{"compound": "IGZO", "space_group": "P2/m, monoclinic", "system": "Al-O pair (Al_Zn–Oᵢ), with its cations ordered, in its lowest form at each charge", "method": "r²SCAN", "remark": "not checked against measurements", "relaxation volume at charge -1, Fermi level at the top of the valence band [Å³]": 4.7, "relaxation volume in charge state -1 with the Fermi level at the conduction band minimum [Å³]": 1.5, "change in formation energy per unit tensile biaxial strain in the (001) plane for charge state -1 with the Fermi level at the valence band maximum [meV/%]": -249, "strain derivative of the defect formation energy under uniaxial tension along [100], charge state -1, Fermi level at the VBM [meV/%]": -66}
{"compound": "bixbyite indium oxide", "system": "B interstitial (Bᵢ), in the lowest form on its migration path", "method": "r²SCAN", "remark": "a rival form or path lies close; not checked against measurements", "relaxation volume at charge +3, Fermi level at the top of the valence band [Å³]": 15.9, "relaxation volume in charge state +3 with the Fermi level at the conduction band minimum [Å³]": 32.2}
{"compound": "θ-alumina", "system": "F-H pair (F_O–Hᵢ), in its lowest form at each charge", "method": "HSE", "remark": "the pair may not be bound; not checked against measurements", "relaxation volume at charge +2, Fermi level at the top of the valence band [Å³]": 4.7, "relaxation volume in charge state +2 with the Fermi level at the conduction band minimum [Å³]": 19.2, "change in formation energy per unit tensile biaxial strain in the (001) plane for charge state +2 with the Fermi level at the valence band maximum [meV/%]": -107, "strain derivative of the defect formation energy under uniaxial tension along [100], charge state +2, Fermi level at the VBM [meV/%]": -21}
{"compound": "CoSi2", "space_group": "Fm-3m", "system": "interstitial In", "method": "r²SCAN", "relaxation volume V_rel calculated with a supercell of 192 lattice sites [Å³]": 20.4, "nearest defect atom–Si distance [Å]": 2.57, "QTAIM charge of the In defect atom [e]": 0.69}
{"compound": "calcium fluoride", "space_group": "Fm-3m, cubic", "system": "vacant Ca site (VCa), in its lowest form at each charge", "method": "HSE", "remark": "an unsure charge correction; not checked against measurements", "relaxation volume at charge -2, Fermi level at the top of the valence band [Å³]": 18.7, "relaxation volume in charge state -2 with the Fermi level at the conduction band minimum [Å³]": -5.7}
{"compound": "magnesium oxide", "space_group": "Fm-3m, cubic", "system": "B-B pair (BMg–BMg), in its lowest form at each charge", "method": "DD-r²SCAN", "remark": "not checked against measurements", "V_rel (q = 0) [Å³]": 2.8, "lowest (most negative or least positive) strain derivative of the formation energy among defect orientations, (001) biaxial tension, q = 0 [meV/%]": -51, "max. slope of formation energy vs. (001) biaxial tensile strain across orientational variants of the defect, charge 0 [meV/%]": -39, "strain derivative of the defect formation energy for uniaxial stress along [110] (tensile strain positive), charge state 0, minimum over defect orientations [meV/%]": -127, "highest slope of formation energy vs. tensile strain among defect orientations, uniaxial stress along [110], charge 0 [meV/%]": 90}
{"compound": "ferroelectric orthorhombic hafnium oxide", "system": "Mg-N pair (MgHf–NO), in its lowest form at each charge", "method": "r²SCAN", "remark": "not checked against measurements", "relaxation volume at charge +2, Fermi level at the top of the valence band [Å³]": 3.4, "relaxation volume in charge state +2 with the Fermi level at the conduction band minimum [Å³]": 6.9}
{"compound": "HZO", "space_group": "Pc, monoclinic", "system": "substitutional F on the O site (FO), an ordered alloy, in its lowest form at each charge", "method": "HSE", "remark": "not checked against measurements", "relaxation volume at charge -1, Fermi level at the top of the valence band [Å³]": 4.7, "relaxation volume in charge state -1 with the Fermi level at the conduction band minimum [Å³]": 3.0, "change in formation energy per unit tensile biaxial strain in the (001) plane for charge state -1 with the Fermi level at the valence band maximum [meV/%]": -2, "strain derivative of the defect formation energy under uniaxial tension along [100], charge state -1, Fermi level at the VBM [meV/%]": 19}
{"compound": "carbon", "space_group": "Fd-3m, cubic", "system": "B-H pair (B_C–Hᵢ), in its lowest form at each charge", "method": "DD-r²SCAN", "V_rel (q = 0) [Å³]": 4.3, "lowest (most negative or least positive) strain derivative of the formation energy among defect orientations, (001) biaxial tension, q = 0 [meV/%]": -238, "max. slope of formation energy vs. (001) biaxial tensile strain across orientational variants of the defect, charge 0 [meV/%]": -205, "strain derivative of the defect formation energy for uniaxial stress along [110] (tensile strain positive), charge state 0, minimum over defect orientations [meV/%]": -147, "highest slope of formation energy vs. tensile strain among defect orientations, uniaxial stress along [110], charge 0 [meV/%]": -89}
{"compound": "HfSiO4", "space_group": "I41/amd", "system": "F on O's site next to a vacancy of O, in the lowest form on its migration path", "method": "r²SCAN", "remark": "a rival form or path lies close; not checked against measurements", "relaxation volume at charge +1, Fermi level at the top of the valence band [Å³]": -2.8, "relaxation volume in charge state +1 with the Fermi level at the conduction band minimum [Å³]": 1.1}
{"compound": "beta-Ga2O3", "space_group": "C2/m", "system": "N on O's site next to a vacancy of Ga, in its lowest form at each charge", "method": "r²SCAN", "remark": "not checked against measurements", "relaxation volume at charge +4, Fermi level at the top of the valence band [Å³]": 3.5, "relaxation volume in charge state +4 with the Fermi level at the conduction band minimum [Å³]": 32.3, "change in formation energy per unit tensile biaxial strain in the (001) plane for charge state +4 with the Fermi level at the valence band maximum [meV/%]": -5, "strain derivative of the defect formation energy under uniaxial tension along [100], charge state +4, Fermi level at the VBM [meV/%]": -14}
{"compound": "hexagonal lanthanum oxide", "space_group": "P-3m1, trigonal", "system": "H-H pair (Hᵢ–Hᵢ), in its lowest form at each charge", "method": "r²SCAN", "remark": "not checked against measurements", "relaxation volume at charge +2, Fermi level at the top of the valence band [Å³]": 18.0, "relaxation volume in charge state +2 with the Fermi level at the conduction band minimum [Å³]": 18.6, "change in formation energy per unit tensile biaxial strain in the (001) plane for charge state +2 with the Fermi level at the valence band maximum [meV/%]": -29, "minimum ∂E_form/∂ε over orientations, uniaxial tension along [100] with lateral relaxation, charge state +2, Fermi level at Ev [meV/%]": -14, "max ∂E_form/∂ε for [100] uniaxial stress, tension positive, maximum taken over orientations, charge state q = +2, εF = VBM [meV/%]": 12}